Calculated properties

PBEsol0+SOC gives ordered Al$_{0.4}$Ga$_{0.6}$P$_{0.8}$Sb$_{0.2}$ (R3m) a theoretical smallest direct gap of 1.172 eV. PBEsol+U predicts that LiNbO3-type ZnTiO$_{3}$ (under uniaxial strain of -4.5% in the [0001] direction, other dimensions fixed) has a theoretical smallest direct gap of 3.514 eV. When unstrained ZnTiO3 (R-3) is measured, the band gap is 3.1 eV. HSE06 gives CsNa$_{2}$BiBr$_{6}$ (R3) (biaxially strained by +1.2% in the (0001) plane) a theoretical smallest direct gap of 4.532 eV. r2SCAN predicts that In$_{2}$Al$_{5}$Sb$_{4}$As$_{3}$ (R3m) (under 2 GPa pressure) has a theoretical smallest direct gap of 0.874 eV. PBEsol gives ordered In$_{0.5}$Ga$_{0.25}$Al$_{0.25}$N (P$\bar{4}$2m) (biaxially strained by -2% in the (001) plane) a theoretical smallest direct gap of 0.768 eV. WC gives BaPb$_{3}$S$_{4}$ (Cmmm) (uniaxial strain ε = +1.6% along [010]) a theoretical smallest direct gap of 0.894 eV. DD-RSH-CAM predicts that Ba$_{2}$OPo (P4/nmm) has a theoretical smallest direct gap of 2.906 eV. HSE06 predicts that KNaLiVS$_{4}$ (I$\bar{4}$) (constrained to the KNaLiVSe$_{4}$ lattice) has a theoretical smallest direct gap of 2.390 eV. N12 predicts that CsRbPdF$_{4}$ (Pmmm) has a theoretical smallest direct gap of 1.768 eV. HSE06 gives ScCoH$_{6}$ (R$\bar{3}$m) a theoretical smallest direct gap of 2.050 eV. TASK predicts that GeH3Cl (Cmc21) (at 1.5 GPa) has a theoretical smallest direct gap of 6.635 eV. HSE06 predicts that Li$_{4}$CaN$_{2}$ (I4$_{1}$/amd) has a theoretical smallest direct gap of 2.492 eV.